Calculated properties

The (10-10) surface of ZrOsAs (P-62m) (22.7 Å film) was studied in r²SCAN+SOC, where its density of states within about 0.2 eV of the Fermi level equals 0.483 states/eV per atom.

A (100)-oriented slab of CuIr2Nb (film thickness ca. 8 Å, Miller indices {110} in the underlying tetragonal lattice, Ag substitution at the outermost Cu positions) was studied in DFT (PBEsol), where its density of states within about 0.2 eV of the Fermi level equals 0.836 states/eV per atom.

A neutral Te-on-As antisite in Sc8As3Te4S (R-3m) (32-atom cell) was studied in r2SCAN meta-GGA, where its density of states within about 0.4 eV of the Fermi level equals 0.473 states/eV per atom.

K4Y2Sb2Se7I (Cm) (far pair) was studied in PET-OMat-S (machine-learned potential), where its interaction energy of the pair (negative for attraction) equals 0.824 eV.